DFT results

* a-In–Ga–Zn–O with cation ratio In:Ga:Zn = 3:1:2, In atom (bonded to 5 O; 3.41 Å from the defect) at interstitial H (charge +1; as a hydroxyl; nearest metals In at 2.5 Å, Ga at 2.5 Å, In at 2.6 Å, In at 2.7 Å and Zn at 2.8 Å): LAK on r2SCAN geometries (remark: such values missed their lab check, which had only other elements; a learned potential made the glass) ¹¹⁵In NMR quadrupolar coupling parameter C_Q 204 MHz
* am-InGaZnO₄, In atom (bonded to 4 O and 1 H; to 5 O without the defect; 1.77 Å from the defect) at an O vacancy with one H 2.7 Å away (charge -1; as H on metal; the missing O was bonded to 1 In and 2 Zn; the metals nearest to the vacant site are Zn at 1.2 Å, Zn at 1.8 Å, In at 2.3 Å, Ga at 2.9 Å and Ga at 2.9 Å): r2SCAN meta-GGA (remark: such values missed their lab check, which had only other elements; a learned potential made the glass; metals trap two of the electrons, and in HSE06 such forms are almost never as stable as charge +1) ¹¹⁵In NMR quadrupolar coupling parameter C_Q -357 MHz, quadrupolar asymmetry parameter ηQ 0.89
* amorphous indium-zinc oxide (2:1 In:Zn), In atom (bonded to 5 O; 2.48 Å from the defect) at an O vacancy (charge +2; the missing O was bonded to 3 In and 1 Zn; nearest metals In at 2.3 Å, In at 2.5 Å, In at 2.6 Å, In at 2.8 Å and Zn at 2.9 Å): HSE06 on r2SCAN geometries (remark: such values missed their lab check, which had only other elements; a learned potential made the glass; includes a lasting rearrangement of the glass) ¹¹⁵In NMR quadrupolar coupling parameter C_Q -198 MHz
* a-In–Ga–Zn–O with cation ratio In:Ga:Zn = 5:1:6, In atom (bonded to 5 O; 2.65 Å from the defect) at an O vacancy holding one H (charge -1; as H on metal; the missing O was bonded to 3 In and 1 Zn; nearest metals Zn at 1.7 Å, In at 1.9 Å, In at 2.7 Å, Zn at 3.1 Å and In at 3.2 Å): LAK on r2SCAN geometries (remark: such values missed their lab check, which had only other elements; a learned potential made the glass; metals trap two of the electrons, and in HSE06 such forms are almost never as stable as charge +1) ¹¹⁵In NMR quadrupolar coupling parameter C_Q -116 MHz
* a-In–Ga–Zn–O with cation ratio In:Ga:Zn = 3:1:1, In atom (bonded to 6 O at 2.04 to 2.32 Å), defect-free, melt-quenched sample 6: r2SCAN with semicore states (remark: such values missed their lab check, which had only other elements; a learned potential made the glass) ¹¹⁵In NMR quadrupolar coupling parameter C_Q 295 MHz
* amorphous In-Zn oxide (In:Zn = 5:1), In atom (bonded to 5 O at 2.05 to 2.21 Å), defect-free, quenched sample 7: r2SCAN with semicore states (remark: such values missed their lab check, which had only other elements; a learned potential made the glass; the sign means little, as η is near 1) ¹¹⁵In NMR quadrupolar coupling parameter C_Q -142 MHz
* amorphous In-Ga oxide (In:Ga = 2:1), In atom (with a share of the trapped electrons; neighbours O at 2.13, 2.16, 2.19, 2.35 and 2.37 Å; nearest metal In at 3.14 Å; 1.92 Å from the defect) at an O vacancy (charge 0; the missing O was bonded to 4 In; nearest metals In at 1.7 Å, In at 1.9 Å, In at 2.3 Å, In at 2.4 Å and Ga at 3.5 Å): r2SCAN meta-GGA (remark: such values missed their lab check, which had only other elements; a learned potential made the glass; it may ionize in a larger cell) ¹¹⁵In NMR quadrupolar coupling parameter C_Q 219 MHz, quadrupolar asymmetry parameter ηQ 0.63
* a-In–Ga–Zn–O with cation ratio In:Ga:Zn = 10:1:1, In atom (bonded to 6 O; 3.17 Å from the defect) at interstitial H (charge +1; as a hydroxyl; nearest metals In at 2.7 Å, In at 2.7 Å, In at 2.7 Å, In at 3.2 Å and In at 3.2 Å): HSE06 on r2SCAN geometries (remark: such values missed their lab check, which had only other elements; a learned potential made the glass; the structure isn't a minimum in HSE06; the sign means little, as η is near 1) ¹¹⁵In NMR quadrupolar coupling parameter C_Q 326 MHz
* amorphous indium-zinc oxide (1:2 In:Zn), In atom (bonded to 5 O; 2.12 Å from the defect) at an O vacancy (charge +2; the missing O was bonded to 2 In and 1 Zn; nearest metals In at 2.1 Å, Zn at 2.2 Å, In at 2.3 Å, Zn at 2.6 Å and Zn at 3.2 Å): HSE06 on r2SCAN geometries (remark: such values missed their lab check, which had only other elements; a learned potential made the glass; the sign means little, as η is near 1) ¹¹⁵In NMR quadrupolar coupling parameter C_Q 270 MHz
* a-In–Ga–Zn–O with cation ratio In:Ga:Zn = 4:1:1, In atom (bonded to 6 O at 2.08 to 2.35 Å), defect-free, melt-quenched sample 5: LAK on r2SCAN geometries (remark: such values missed their lab check, which had only other elements; a learned potential made the glass) ¹¹⁵In NMR quadrupolar coupling parameter C_Q 132 MHz
* a-In–Ga–Zn–O with cation ratio In:Ga:Zn = 3:2:1, In atom (bonded to 6 O at 2.10 to 2.37 Å), defect-free, melt-quenched sample 3: r2SCAN with semicore states (remark: such values missed their lab check, which had only other elements; a learned potential made the glass) ¹¹⁵In NMR quadrupolar coupling parameter C_Q 166 MHz
* amorphous indium-gallium oxide (3:1 In:Ga), In atom (bonded to 5 O; 3.58 Å from the defect) at interstitial H (charge +1; as a hydroxyl; nearest metals Ga at 2.5 Å, In at 2.5 Å, Ga at 2.7 Å, In at 2.7 Å and Ga at 3.0 Å): HSE06 on r2SCAN geometries (remark: such values missed their lab check, which had only other elements; a learned potential made the glass; includes a lasting rearrangement of the glass) ¹¹⁵In NMR quadrupolar coupling parameter C_Q 290 MHz
* amorphous In-Ga oxide (In:Ga = 1:1), In atom (bonded to 5 O; to 6 O without the defect; 2.58 Å from the defect) at an O vacancy (charge 0; the missing O was bonded to 3 In and 1 Ga; nearest metals In at 1.7 Å, Ga at 1.8 Å, In at 2.2 Å, In at 2.6 Å and Ga at 3.0 Å): HSE06 on r2SCAN geometries (remark: such values missed their lab check, which had only other elements; a learned potential made the glass) ¹¹⁵In NMR quadrupolar coupling parameter C_Q 182 MHz
* amorphous In-Ga-Zn oxide (In:Ga:Zn = 2:1:3), In atom (bonded to 5 O; 2.90 Å from the defect) at interstitial H (charge -1; as a hydroxyl; nearest metals Ga at 2.3 Å, In at 2.7 Å, Zn at 2.7 Å, In at 2.9 Å and In at 3.0 Å): r2SCAN meta-GGA (remark: such values missed their lab check, which had only other elements; a learned potential made the glass; the structure isn't a minimum in HSE06; it may ionize in a larger cell; metals trap two of the electrons, and in HSE06 such forms are almost never as stable as charge +1) ¹¹⁵In NMR quadrupolar coupling parameter C_Q -222 MHz, quadrupolar asymmetry parameter ηQ 0.78
* amorphous indium-gallium oxide (1:5 In:Ga), In atom (bonded to 6 O; 3.79 Å from the defect) at an O vacancy holding two H (charge 0; as two H on metals; the missing O was bonded to 1 In and 2 Ga; nearest metals Ga at 1.6 Å, Ga at 2.1 Å, In at 2.4 Å, Ga at 3.2 Å and Ga at 3.6 Å): LAK on r2SCAN geometries (remark: such values missed their lab check, which had only other elements; a learned potential made the glass) ¹¹⁵In NMR quadrupolar coupling parameter C_Q -208 MHz
* am-In₂O₃, In atom (bonded to 6 O at 2.06 to 2.51 Å), defect-free, melt-quenched sample 6: r2SCAN with semicore states (remark: such values missed their lab check, which had only other elements; a learned potential made the glass; the sign means little, as η is near 1) ¹¹⁵In NMR quadrupolar coupling parameter C_Q 267 MHz
* a-In–Ga–Zn–O with cation ratio In:Ga:Zn = 2:1:1, In atom (bonded to 6 O; 3.96 Å from the defect) at interstitial H (charge +1; as a hydroxyl; nearest metals Zn at 2.5 Å, In at 2.6 Å, Zn at 2.7 Å, Ga at 2.9 Å and Zn at 2.9 Å): LAK on r2SCAN geometries (remark: such values missed their lab check, which had only other elements; a learned potential made the glass; includes a lasting rearrangement of the glass) ¹¹⁵In NMR quadrupolar coupling parameter C_Q 37 MHz
* a-In–Ga–Zn–O with cation ratio In:Ga:Zn = 2:3:1, In atom (bonded to 5 O; to 4 O without the defect; 3.17 Å from the defect) at interstitial H (charge -1; as H on metal; nearest metals Ga at 1.7 Å, Zn at 1.8 Å, Ga at 2.7 Å, Ga at 3.1 Å and In at 3.2 Å): HSE06 on r2SCAN geometries (remark: such values missed their lab check, which had only other elements; a learned potential made the glass; usually not the lowest form at this charge) ¹¹⁵In NMR quadrupolar coupling parameter C_Q -361 MHz
* a-In–Ga–Zn–O with cation ratio In:Ga:Zn = 5:1:3, In atom (bonded to 6 O at 2.14 to 2.25 Å), defect-free, melt-quenched sample 6: r2SCAN with semicore states (remark: such values missed their lab check, which had only other elements; a learned potential made the glass) ¹¹⁵In NMR quadrupolar coupling parameter C_Q 182 MHz
* amorphous indium-gallium oxide (1:2 In:Ga), In atom (bonded to 6 O; to 5 O without the defect; 3.65 Å from the defect) at an O vacancy holding one H (charge -1; as H on metal; the missing O was bonded to 1 In and 2 Ga; nearest metals Ga at 1.8 Å, In at 2.1 Å, Ga at 2.4 Å, In at 3.0 Å and Ga at 3.6 Å): LAK on r2SCAN geometries (remark: such values missed their lab check, which had only other elements; a learned potential made the glass; it may ionize in a larger cell; metals trap two of the electrons, and in HSE06 such forms are almost never as stable as charge +1) ¹¹⁵In NMR quadrupolar coupling parameter C_Q 304 MHz
* amorphous indium-zinc oxide (1:1 In:Zn), In atom (bonded to 4 O; 2.68 Å from the defect) at an O vacancy holding two H (charge 0; as two H on metals; the missing O was bonded to 3 In and 1 Zn; nearest metals Zn at 1.9 Å, In at 2.1 Å, In at 2.2 Å, In at 2.8 Å and In at 3.0 Å): HSE06 on r2SCAN geometries (remark: such values missed their lab check, which had only other elements; a learned potential made the glass) ¹¹⁵In NMR quadrupolar coupling parameter C_Q 229 MHz